Simulation summary

film of platinum(001) on calcium fluoride (110) by r2SCAN+rVV10 => interface spacing 2.54 Å
film of thallium(0001) on corundum-structured alumina(0001) by r2SCAN+rVV10 => interface spacing 2.46 Å
film of nickel(111) on SnO2-terminated barium stannate (001) by r2SCAN+rVV10 => interface spacing 2.04 Å
film of thallium(0001) on rutile-structured titanium dioxide (101) by r2SCAN+rVV10 => interface spacing 2.42 Å
film of chromium(110) on β-gallia-structured alumina(100) by r2SCAN+rVV10 => interface spacing 2.45 Å
film of CuZn(110) on α-silicon nitride-structured silicon nitride (10−10) by r2SCAN+rVV10 => interface spacing 1.72 Å
Mo(110) on CaF2(110) (fluorite structure) by r2SCAN+rVV10 => interface spacing 2.35 Å
film of iron(110) on aluminum phosphate (10−12) by r2SCAN+rVV10 => interface spacing 1.84 Å
film of tin(100) on scandium disilicate (111) by r2SCAN+rVV10 => interface spacing 2.56 Å
film of niobium(110) on baddeleyite-structured hafnium oxide (111) by r2SCAN+rVV10 => interface spacing 1.37 Å
film of Cu3Au(111) on sodium fluoride (001) by r2SCAN+rVV10 => interface spacing 2.54 Å
film of tin(100) on corundum-structured indium oxide (11−20) by r2SCAN+rVV10 => interface spacing 1.77 Å
film of CuPd(110) on potassium tantalate (110) by r2SCAN+rVV10 => interface spacing 1.81 Å
Ti(0001) on HfC(110) (rock salt structure) by r2SCAN+rVV10 => interface spacing 1.35 Å
film of rhodium(001) on lanthanum indate (100) by r2SCAN+rVV10 => interface spacing 1.51 Å
film of tantalum(110) on sodium tantalate (001) by r2SCAN+rVV10 => interface spacing 1.22 Å